DFT results

Zr3GeO8 (I-42m) by r2SCAN (on a learned potential's structures, which DFT didn't relax again where its forces were small, with any size correction from that potential's own relaxations) -> migration energy Em of Cu_i along the easiest route 1.173 eV
scheelite-type praseodymium orthoarsenate, ion: Cu, by: interstitial, directions: 1 by r2SCAN (on a learned potential's structures, which DFT didn't relax again where its forces were small, with any size correction from that potential's own relaxations) -> migration energy Em of Cu_i along the easiest route 1.188 eV
triclinic calcium pyrovanadate (Ca₂V₂O₇) (P1̄) by r2SCAN (on a learned potential's structures, which DFT didn't relax again where its forces were small, with any size correction from that potential's own relaxations) -> migration energy Em of Cu_i along the easiest route 0.9 eV
tetragonal CoO₄Sb₂ (P4₂/mbc) by r2SCAN+U (on a learned potential's structures, which DFT didn't relax again where its forces were small, with any size correction from that potential's own relaxations) -> migration energy Em of Cu_i along the easiest route 0.281 eV
thortveitite-type Sc2Ge2O7 (C2/m), ion: Cu, by: interstitial, directions: 1 by r2SCAN (on a learned potential's structures, which DFT didn't relax again where its forces were small, with any size correction from that potential's own relaxations) (remark: here with no correction for the supercell's size) -> migration energy Em of Cu_i along the easiest route 0.56 eV
triclinic potassium tetrasilicate (K₂Si₄O₉) (P1̄) by r2SCAN (on a learned potential's structures, which DFT didn't relax again where its forces were small, with any size correction from that potential's own relaxations) -> migration energy Em of Cu_i along the easiest route 0.841 eV
InAlO3 (P63/mmc) by r2SCAN (on a learned potential's structures, which DFT didn't relax again where its forces were small, with any size correction from that potential's own relaxations) -> migration energy Em of Cu_i along the easiest route 0.213 eV
triclinic Cl₃Gd₂N (P1̄), ion: Cu, by: interstitial, directions: 1 by r2SCAN (on a learned potential's structures, which DFT didn't relax again where its forces were small, with any size correction from that potential's own relaxations) -> migration energy Em of Cu_i along the easiest route 0.326 eV
cubic praseodymium gallium oxide Pr₃Ga₅O₁₂ (Ia3̄d) by r2SCAN (on a learned potential's structures, which DFT didn't relax again where its forces were small, with any size correction from that potential's own relaxations) -> migration energy Em of Cu_i along the easiest route 0.429 eV
La3GdO6 (Ia-3), ion: Cu, by: interstitial, directions: 1 by r2SCAN (on a learned potential's structures, which DFT didn't relax again where its forces were small, with any size correction from that potential's own relaxations) -> migration energy Em of Cu_i along the easiest route 1.351 eV
BaSr4Au2O8 (I4/mmm) by r2SCAN (on a learned potential's structures, which DFT didn't relax again where its forces were small, with any size correction from that potential's own relaxations) -> migration energy Em of Cu_i along the easiest route 1.36 eV
orthorhombic yttrium molybdenum oxide YMoO₃ (Pnma) by r2SCAN+U (on a learned potential's structures, which DFT didn't relax again where its forces were small, with any size correction from that potential's own relaxations) -> migration energy Em of Cu_i along the easiest route 0.457 eV
cubic barium indium niobate (Ba₂InNbO₆) (Fm3̄m) by r2SCAN (on a learned potential's structures, which DFT didn't relax again where its forces were small, with any size correction from that potential's own relaxations) -> migration energy Em of Cu_i along the easiest route 0.977 eV
SrLu2O4 (Pnma) by r2SCAN (on a learned potential's structures, which DFT didn't relax again where its forces were small, with any size correction from that potential's own relaxations) (remark: here with no correction for the supercell's size) -> migration energy Em of Cu_i along the easiest route 0.58 eV
MgZrN2 (I41/amd) by r2SCAN (on a learned potential's structures, which DFT didn't relax again where its forces were small, with any size correction from that potential's own relaxations) -> migration energy Em of Cu_i along the easiest route 0.799 eV
wulfenite (lead molybdenum oxide) (I4₁/a) by r2SCAN (on a learned potential's structures, which DFT didn't relax again where its forces were small, with any size correction from that potential's own relaxations) -> migration energy Em of Cu_i along the easiest route 0.486 eV
GdScO3 (Ibca), ion: Cu, by: interstitial, directions: 1 by r2SCAN (on a learned potential's structures, which DFT didn't relax again where its forces were small, with any size correction from that potential's own relaxations) -> migration energy Em of Cu_i along the easiest route 0.688 eV
triclinic lead bismuth vanadium oxide PbBiVO₅ (P1̄) by r2SCAN (on a learned potential's structures, which DFT didn't relax again where its forces were small, with any size correction from that potential's own relaxations) -> migration energy Em of Cu_i along the easiest route 0.504 eV
wurtzite cobaltous oxide by r2SCAN+U (on a learned potential's structures, which DFT didn't relax again where its forces were small, with any size correction from that potential's own relaxations) -> migration energy Em of Cu_i along the easiest route 0.51 eV
pyrophanite (manganese metatitanate), ion: Cu, by: interstitial, directions: 1 by r2SCAN (on a learned potential's structures, which DFT didn't relax again where its forces were small, with any size correction from that potential's own relaxations) -> migration energy Em of Cu_i along the easiest route 0.589 eV
orthorhombic calcium metastannate by r2SCAN (on a learned potential's structures, which DFT didn't relax again where its forces were small, with any size correction from that potential's own relaxations) -> migration energy Em of Cu_i along the easiest route 0.549 eV
hexagonal perovskite Ba₅O₁₅Ta₄, ion: Cu, by: interstitial, directions: 1 by r2SCAN (on a learned potential's structures, which DFT didn't relax again where its forces were small, with any size correction from that potential's own relaxations) -> migration energy Em of Cu_i along the easiest route 1.72 eV
LaMnSbO6 (P312), ion: Cu, by: interstitial, directions: 1 by r2SCAN+U (on a learned potential's structures, which DFT didn't relax again where its forces were small, with any size correction from that potential's own relaxations) -> migration energy Em of Cu_i along the easiest route 0.55 eV
Tm2MoO6 (C2/c) by r2SCAN (on a learned potential's structures, which DFT didn't relax again where its forces were small, with any size correction from that potential's own relaxations) (remark: here with no correction for the supercell's size) -> migration energy Em of Cu_i along the easiest route 1.255 eV